Computed values

ScInSe2 (space group P63/mmc) / HSE03 / calculated band gap E_g 0.44 eV